Calculated properties

When bis(ethylcyclopentadienyl)ruthenium adsorbed on a full inhibitor layer of trimethoxy(phenyl)silane (bound by SiPh(OMe)3 + H* → SiC8H11O2* + CH4O; 2.1 per nm²), less one molecule per cell, on amorphous SiO2 surface bearing 4.1 OH groups per nm² (lateral cell area 1.45 nm², under 10 Pa of gas) is calculated with transition-state theory on ωB97M-V//r2SCAN+rVV10 (remark: not checked against measurements; one patch of a glass that a learned potential made; the reference layer relaxed to a lower form; the slab has a lower form; with estimated vibrations), the log10 of the fractional coverage of physisorbed or chemisorbed intact molecules in equilibrium with the gas at 250 °C, not counting reactions is -4.6.

We ran transition-state theory on HSE06-D3(BJ)//r2SCAN+rVV10 on (diisopropylamino)silane adsorbed on amorphous Si3N4 film surface with NH2 and NH site densities of 4.3 and 4.3 nm⁻², respectively (lateral cell area 1.16 nm², under 10 Pa of gas) (remark: not checked against measurements; one patch of a glass that a learned potential made; the slab has a lower form) and found that its log10 of the fractional coverage of physisorbed or chemisorbed intact molecules in equilibrium with the gas at 250 °C, not counting reactions is -6.7.

When tetrakis(ethylmethylamido)hafnium adsorbed on a full inhibitor layer of butanethiol (bound by BuSH → C4H9* + S* + ½ H2; 2.7 per nm²) on bare W(110) (1.48 nm² cell, gas at 10 Pa) is calculated with transition-state theory on r2SCAN+rVV10 (remark: not checked against measurements; with estimated vibrations), the log10 of the fractional coverage of physisorbed or chemisorbed intact molecules in equilibrium with the gas at 250 °C, not counting reactions is -6.9.

We ran transition-state theory on r2SCAN+rVV10 on tetrakis(ethylmethylamido)hafnium adsorbed on a full inhibitor layer of butanal (bound by butanal → C4H7O* + ½ H2; 3.8 per nm²), less one molecule per cell, on bare Ru(0001) (1.57 nm² cell, gas at 10 Pa) (remark: not checked against measurements; with estimated vibrations) and found that its log10 of the fractional coverage of physisorbed or chemisorbed intact molecules in equilibrium with the gas at 250 °C, not counting reactions is -5.8.